Simulation summary

At the PBEsol on r²SCAN+rVV10 geometries level, rock-salt MgO with 1 Li on Mg sites and 1 F on O sites in a 16-formula-unit supercell (most favorable arrangement found, cell and ions relaxed, space group I4mm, referred to pseudo-cubic axes a ≤ b ≤ c) (remark: not checked against measurements) shows a mean Born effective charge of Mg along a of 1.96 e, a mean Born effective charge of Mg along b of 1.95 e, a mean Born effective charge of Mg along c of 1.95 e, a mean Born effective charge of Li along a of 0.98 e, a mean Born effective charge of Li along b of 1.10 e and a mean Born effective charge of Li along c of 1.10 e.